| compound | space group | case | functional | remark | result | experiment |
|---|---|---|---|---|---|---|
| hexagonal CSnTiV | P63mc | - | r2SCAN meta-GGA | - | bulk modulus 145 GPa | - |
| trigonal O6Ru2Y | P-31m | - | r2SCAN meta-GGA | - | computed band gap 0.12 eV | - |
| cubic Cd4OSe3 | P-43m | temperature: 300 | Boltzmann equation in PET-MAD, on a structure that the potential relaxed and DFT didn't | - | share of the lattice thermal conductivity that is tunnelling between modes at 300 K by the Boltzmann equation in a learned potential 6.18 %; share of the heat-carrying phonons' scattering that is by four-phonon collisions at 300 K by the Boltzmann equation in a learned potential 28.5 %; free path beyond which half of the heat is carried at 300 K by the Boltzmann equation in a learned potential 16.7 nm; lattice thermal conductivity along a at 300 K by the Boltzmann equation in a learned potential 1.99 W/(m K); lattice thermal conductivity along b at 300 K by the Boltzmann equation in a learned potential 1.99 W/(m K); lattice thermal conductivity along c at 300 K by the Boltzmann equation in a learned potential 1.99 W/(m K) | - |
| monoclinic S2TeZn3(33-1) slab | Cc | - | r2SCAN meta-GGA | - | surface energy 0.42 J/m² | - |
| monoclinic LaO6SbSr2 | P21/c | temperature: 300 | HSE06 hybrid DFT | - | lattice thermal conductivity in its best direction at 300 K by the Boltzmann equation in HSE06 2.41 W/(m K); mean lattice thermal conductivity with one isotope of each element at 300 K by the Boltzmann equation in HSE06 2.19 W/(m K); share of the heat-carrying phonons' scattering that is by four-phonon collisions at 300 K by the Boltzmann equation in HSE06 13.0 %; free path beyond which half of the heat is carried at 300 K by the Boltzmann equation in HSE06 18.8 nm; lattice thermal conductivity along a at 300 K by the Boltzmann equation in HSE06 2.18 W/(m K); lattice thermal conductivity along b at 300 K by the Boltzmann equation in HSE06 2.12 W/(m K) | - |
| vacancy-ordered double perovskite Cl6Cs2Tc | - | - | r2SCAN meta-GGA | - | depth of absorption at 30.4 nm by TDDFT 72.4 nm; depth of absorption at 58.4 nm by TDDFT 8.5 nm; reflectance at 30.4 nm by TDDFT 0.32 %; reflectance at 58.4 nm by TDDFT 14.3 %; depth of absorption at 30.4 nm over that at 58.4 nm 8.5 | - |
| cubic BeSe4Zn3 | P-43m | - | HSE06 hybrid DFT | - | energy of formation -0.87 eV per atom | - |
| cubic Fe7Pt | Im-3m | - | r2SCAN+DMFT at 600 K with a fixed double counting | - | paramagnet's power factor at 600 K by DMFT 0.0 μW/(cm K²) | - |
| AgMg2AlTe4 | I-42m | - | r2SCAN+rVV10 | - | bulk modulus 43 GPa | - |
| monoclinic CuHo5S4 | C2/m | - | HSE06 hybrid DFT | - | free path beyond which half of the heat is carried at 300 K by the Boltzmann equation in HSE06 95.9 nm; share of the heat-carrying phonons' scattering that is by four-phonon collisions at 300 K by the Boltzmann equation in HSE06 15.7 % | - |
| monoclinic CaPdSr3 | Cm | - | Meep, on r2SCAN | - | contrast of the mask's dense lines 96.4 %; mask's difference in best focus between two pitches 15.8 nm | - |
| tetragonal Si2Ti3 | P4/mbm | - | r2SCAN meta-GGA | - | energy of formation -0.80 eV per atom | - |
| InAl3Te4 | P63mc | - | HSEsol | without LO-TO splitting | top optical phonon 439 cm⁻¹ | - |
| hexagonal AsFeMn | P-62m | - | r2SCAN meta-GGA | the magnetic order is undecided | largest atomic moment 3.75 μB; magnetisation 0.00 T; size of the spin polarisation at Fermi level 0.00 %; lead of parallel spins over the best other order -5 meV per magnetic atom | AsFeMn (tetragonal, P4/nmm): ordered moment = 3.6 μB (for Mn, 290 K) |
| monoclinic Ir2OY6 | C2/m | - | r2SCAN meta-GGA | - | volume 23.7 Å³ per atom | - |
| Ba2SiSe4 | P21/m | (010) surface | r2SCAN meta-GGA | - | surface energy 0.33 J/m² | - |